RPBE//rev-vdW-DF2 predicts that the reaction PtCl(CO)2* → PtCl(CO)* + CO* on Si-terminated PtSi(011) (axes b < a < c) (remark: a bond is so stretched that an adsorbate may be little more than its pieces; the barrier may be too low, as DFT didn't follow the whole path) has a forward activation barrier from the adsorbed reactant of 0.51 eV.
DD-r2SCAN predicts that Si on N's site in wurtzite AlN [P63mc] (net spin 0 μB at charge +5 and 1 μB at charge +4, in a metastable form at charge +4) (remark: the same atoms are lower as another defect; it has rearranged away from the named sites; one charge is never the lowest (negative U); an unsure charge correction) has a (+4/+5) CTL above the VBM of 2.47 eV and a (+4/+5) CTL below the CBM of 4.18 eV.
HISS gives P on O's site in monoclinic HfO2 [P21/c] (on the O site with 4 Hf neighbours at a mean 2.20 Å, net spin 0 μB at charge +5 and 1 μB at charge +4, in a metastable form at charge +5) (remark: it has rearranged away from the named sites; one charge is never the lowest (negative U); an unsure charge correction; the carrier moves to other atoms on the way, and a lower barrier may exist; one vibration describes it poorly; such barriers missed their lab check, and real ones can be far lower) a classical e⁻ capture barrier (CCD curve crossing, q_initial = +5) of 1.17 eV and a Marcus activation energy for electron capture by the defect in charge state +5 of 0.18 eV.
rev-vdW-DF2 gives the step H2O* + I* → HI* + OH* on Al3Ti(110) with Al termination a breaking O-H bond distance at the TS of 1.47 Å, a forming H-I bond distance at the TS of 1.78 Å, a TS imaginary mode frequency with a frozen slab (absolute value) of 290 cm^-1, a Bader charge on the adsorbate in the transition state (net) of -0.92 e and a change in forward activation energy on including zero-point energy of -0.15 eV.
RPBE on rescaled r2SCAN geometries predicts that a suspended 0.99 nm diameter [111]-oriented nanowire of columbium [Im-3m, no. 229] (12 atoms/cell) (remark: the relaxation wasn't fully converged; functionals differ widely on its moments) has a largest local magnetic moment on any atom of 0.00 μB.
LDA predicts that gallium-doped Hf0.5Zr0.5O2 in the polar Pca2_1 phase, Ga on 6.25% of cation sites with compensating V_O on 1.56% of O sites ((001) film, -2% biaxial strain, Hf15Zr15Ga2O63 SQS cell, homogeneous polarization switching via the tetragonal phase) (remark: the same calculation in r2SCAN+rVV10 missed its lab check; real films switch at far lower fields) has an intrinsic coercive field for forward switching, from the steepest slope of the energy path of 11.1 MV/cm and an Ec (intrinsic, max. path slope, backward) of 7.2 MV/cm.
ωB97M-V//ωB97X-D3(BJ) predicts that gaseous Co(OMe)2 (name: dimethoxocobalt) has a Co 3d weight in the hole orbital created by vertical ionization of 72 %, a Co 4s weight in the hole orbital created by vertical ionization of 25 % and a root-mean-square radius of the orbital emptied on vertical ionisation of 1.1 Å.
rev-vdW-DF2 predicts that the band of the bend of SiH bonded to Ge and two Si (2 modes per cell) at the reacting site after the step H* + H* → H2(g) (with one atom from each of two neighbouring top atoms that aren't dimerised (SiH-H and GeH-H); each site atom also has an outer H) on hydrogen-covered 2×1 silicon (001) surface (cell area 2.4 nm²) (remark: the product may have lower forms) has an ω_harm (intensity-weighted mean) of 592 cm^-1.